First-principles data

RuRh intermetallic (space group P-6m2) by HSE06 => density of states within about 0.2 eV of the Fermi level 0.785 states/eV per atom, mean Fermi velocity 6.566 10⁵ m/s
rhodium germanide Rh2Ge (space group P-62m), using the Pd2Ge cell parameters by OFR2 => density of states within about 0.2 eV of the Fermi level 1.158 states/eV per atom
BaLaPt2Bi2 intermetallic (space group P-3m1), using the BaLaNi2Bi2 cell parameters by r²SCAN => density of states within about 0.2 eV of the Fermi level 0.337 states/eV per atom
V2Nb2CN (space group P3m1) by optB86b-vdW => density of states within about 0.2 eV of the Fermi level 0.480 states/eV per atom
BaTlS6I (space group P-6m2) by HSE06 (remark: doubtful) => density of states within about 0.2 eV of the Fermi level 0.264 states/eV per atom
Ta3Mo5 (space group Im-3m) by vdW-DF3-opt1 => density of states within about 0.2 eV of the Fermi level 0.509 states/eV per atom
ZrNb4 intermetallic (space group C2/m) by r2SCAN+SOC => density of states within about 0.2 eV of the Fermi level 1.508 states/eV per atom
barium ruthenium antimonide BaRu2Sb2 (space group I4/mmm) by HSE06 => density of states within about 0.2 eV of the Fermi level 0.229 states/eV per atom
PtTe (space group R3m) by TM => density of states within about 0.2 eV of the Fermi level 0.432 states/eV per atom
calcium iridium boride Ca2IrB (space group R3m) by LDA (VWN) => density of states within about 0.2 eV of the Fermi level 0.591 states/eV per atom
TaSi (space group Pnma) by HSE06 => density of states within about 0.2 eV of the Fermi level 0.404 states/eV per atom
cadmium lead arsenide CdPb2As2 (space group R-3m), using the CdSn2As2 cell parameters by HSE06 => density of states within about 0.2 eV of the Fermi level 0.235 states/eV per atom
lanthanum silver antimonide LaAgSb (space group P63/mmc) by r²SCAN => density of states within about 0.2 eV of the Fermi level 0.807 states/eV per atom, Drude plasma energy (mean over directions) 3.030 eV, Drude plasma energy (in the basal plane) 2.918 eV, Drude plasma energy (along c) 3.243 eV, resistivity times mean free path, ρλ (mean over directions) 18.12 10⁻¹⁶ Ω m², resistivity times mean free path, ρλ (in the basal plane) 21.18 10⁻¹⁶ Ω m²
Y3Ir2Cu intermetallic (space group P4/mmm) by BLYP (remark: doubtful) => density of states within about 0.2 eV of the Fermi level 0.641 states/eV per atom
HfN (space group P63/mmc) by LDA => density of states within about 0.2 eV of the Fermi level 0.253 states/eV per atom, mean Fermi velocity 5.371 10⁵ m/s
Li3Zn intermetallic (space group P-6m2) by HSE12s => density of states within about 0.2 eV of the Fermi level 0.333 states/eV per atom, mean Fermi velocity 8.944 10⁵ m/s
vanadium chromium boride VCr3B2 (space group Fmm2), uniaxial strain ∥ [001]: -0.8% by LDA => density of states within about 0.2 eV of the Fermi level 0.812 states/eV per atom, energy relative to the unstrained cell 0.841 meV/atom, uniaxial stress, positive in tension -3.763 GPa
Pb2ZrNbO6 (space group R3m) by r2SCAN+rVV10 => density of states within about 0.2 eV of the Fermi level 0.405 states/eV per atom
La2Rh intermetallic (space group R-3m), -2.4% biaxial strain parallel to (0001) by MS2 => density of states within about 0.2 eV of the Fermi level 1.039 states/eV per atom, mean Fermi velocity 3.456 10⁵ m/s
titanium palladium nitride Ti2PdN (space group R-3m) by PBEsol => density of states within about 0.2 eV of the Fermi level 0.594 states/eV per atom, mean Fermi velocity 3.121 10⁵ m/s, shear modulus (Hill average) 86.61 GPa, Young's modulus (Hill average) 227.5 GPa, elastic constant C11 359.8 GPa, elastic constant C12 121.7 GPa
barium titanium arsenide BaTiAs2 (space group P63/mmc), +2.4% biaxial strain parallel to (0001) by TM => density of states within about 0.2 eV of the Fermi level 0.295 states/eV per atom, mean in-plane stress, positive in tension 2.002 GPa
scandium palladium copper germanide ScPdCuGe2 (space group I-4m2), under biaxial strain of -3.6% in the (001) plane, other dimensions fixed by WC => density of states within about 0.2 eV of the Fermi level 0.358 states/eV per atom, energy relative to the unstrained cell 34.91 meV/atom, mean in-plane stress, positive in tension -10.50 GPa
boron monoselenide (space group P63/mmc) by rev-vdW-DF2 => density of states within about 0.2 eV of the Fermi level 0.194 states/eV per atom, mean Fermi velocity 10.46 10⁵ m/s, energy relative to the R-3m structure 1160 meV/atom
niobium molybdenum nitride NbMoN (space group P4/nmm) by PBEsol => density of states within about 0.2 eV of the Fermi level 0.299 states/eV per atom, shear modulus (Hill average) 173.1 GPa, Young's modulus (Hill average) 438.2 GPa, elastic constant C11 561.0 GPa, elastic constant C12 214.3 GPa, elastic constant C13 176.3 GPa
yttrium ruthenium aluminum silicide YRu2AlSi (space group I4mm) by PBEsol => density of states within about 0.2 eV of the Fermi level 0.392 states/eV per atom, shear modulus (Hill average) 48.13 GPa, Young's modulus (Hill average) 129.8 GPa, elastic constant C11 247.8 GPa, elastic constant C12 101.5 GPa, elastic constant C13 99.49 GPa
manganese zinc cobalt selenide MnZn2CoSe4 (space group P-42m) by AM05 => density of states within about 0.2 eV of the Fermi level 0.755 states/eV per atom, spin polarisation near the Fermi level -11.03 %, largest spin moment on one atom 3.977 μB
MgSc2Pd3 intermetallic (space group P4/mmm) by PBEsol (remark: doubtful) => density of states within about 0.2 eV of the Fermi level 0.487 states/eV per atom
scandium hafnium telluride Sc2HfTe4 (space group Cmmm) by r2SCAN-L => density of states within about 0.2 eV of the Fermi level 0.633 states/eV per atom
Zr3Cu2 intermetallic (space group I4/mmm) by r²SCAN => density of states within about 0.2 eV of the Fermi level 0.737 states/eV per atom
CoGaSn intermetallic (space group F-43m) by PBEsol => density of states within about 0.2 eV of the Fermi level 0.667 states/eV per atom, mean Fermi velocity 6.037 10⁵ m/s, shear modulus (Hill average) 45.71 GPa, Young's modulus (Hill average) 121.8 GPa, elastic constant C11 183.1 GPa, elastic constant C12 89.79 GPa
Mg4GaSn (space group P4/mmm) by r²SCAN => density of states within about 0.2 eV of the Fermi level 0.349 states/eV per atom, Drude plasma energy (mean over directions) 4.509 eV, Drude plasma energy (in the basal plane) 4.586 eV, Drude plasma energy (along c) 4.350 eV, resistivity times mean free path, ρλ (mean over directions) 18.24 10⁻¹⁶ Ω m², resistivity times mean free path, ρλ (in the basal plane) 17.91 10⁻¹⁶ Ω m²
PbMgBiH (space group P4/nmm) by vdW-DF3-opt1 => density of states within about 0.2 eV of the Fermi level 0.127 states/eV per atom